Simulation summary

Calculations on intermetallic Y2AgAl (space group P4/mmm, tetragonal) with r2SCAN meta-GGA yield a permittivity at 633 nm (ε1) of -0.71 and a permittivity at 633 nm (ε2) of 17.
Calculations on intermetallic Pd8Zn2In (space group C2/m, monoclinic) with r2SCAN meta-GGA yield a states at the Fermi level per eV per atom of its element (Pd 4d) of 0.31, a states at the Fermi level per eV per atom of its element (Zn 3d) of 0.006, a states at the Fermi level per eV per atom of its element (In 5s) of 0.075 and a states at the Fermi level per eV per atom of its element (In 5p) of 0.32.
With r2SCAN meta-GGA, we obtain for intermetallic Y2Ni4Ga3Sn (space group P-4m2, tetragonal) a magnetic moment of 0.1 μB per atom.
Calculations on V16SiC4 (space group C2/m) with r2SCAN meta-GGA yield a mean interband ε2 from 800 to 2500 nm of 52.
With HSE06 hybrid DFT, we obtain for the magnesium titanium sulfide MgTi3S6 (space group P-3m1, trigonal) a calculated band gap of 0.7 eV.
Calculations on Zr6MoIn (space group R-3) with r2SCAN meta-GGA yield a reflectance (450 nm) of 55 %, a reflectance (550 nm) of 59 %, a reflectance (633 nm) of 59 % and a reflectance (650 nm) of 60 %.
With r2SCAN+U+rVV10, we obtain for TiGe2F8 (space group C2/m, monoclinic) a hole density of states mass of 2.8 m_e, an effective density of valence states at 300 K of 1.2e+20 per cm³ and a distance to the next valence band of 0.55 eV.
Calculations on intermetallic SrLaAgZn (space group P4mm, tetragonal) with r2SCAN meta-GGA yield an electrons per atom (filled shells, Zn 3d) of 10 and a band centre from the Fermi level (filled shells, Zn 3d) of -7.22 eV.
Calculations on the silver scandium chloride AgScCl4 (space group C2/m, monoclinic) with r2SCAN+rVV10 yield a field gradient Vzz (Ag) of 9.63 ×10²¹ V/m², a field gradient's asymmetry (Ag) of 0.12, a field gradient Vzz (Sc) of -3.03 ×10²¹ V/m², a field gradient's asymmetry (Sc) of 0.43, a quadrupole coupling size (Sc) of 16.1 MHz and a highest NQR line (Sc) of 3.39 MHz.
Calculations on K2B2S5 (space group Pnma, orthorhombic) with r2SCAN+rVV10 yield a mean Bader charge (K) of 0.84 e, a mean Bader charge (B) of 1.77 e and a mean Bader charge (S) of -1.04 e.
With r2SCAN meta-GGA, we obtain for the copper plutonium selenide Cu3PuSe3 (space group R-3, rhombohedral) a distance to the next valence band of its spin of 0.32 eV.
Calculations on SrMn2AsN2 (space group P-1) with r2SCAN meta-GGA yield a nearest neighbours (Mn–N) of 1.75 Å, a nearest neighbours (Mn–As) of 2.42 Å and a nearest neighbours (Sr–N) of 2.57 Å.
With r2SCAN meta-GGA, we obtain for the yttrium copper titanium sulfide Y2CuTiS5 (space group Cmc21, orthorhombic) a distance to the next valence band of its spin of 0.00 eV.
With HSE06 hybrid DFT, we obtain for C28H34 (space group P-1, triclinic) a calculated least direct gap of 3.92 eV and a calculated band gap with spin-orbit coupling of 3.86 eV.
With r2SCAN meta-GGA, we obtain for the Mössbauer signal from 193Ir nuclei in intermetallic IrPdAl4 (space group C2/m, monoclinic) an isomer shift against Ir metal (Ir) of -0.37 mm/s.
Calculations on Zr6As2S (space group C2/m, monoclinic) with r2SCAN meta-GGA yield a volume of 20 Å³ per atom.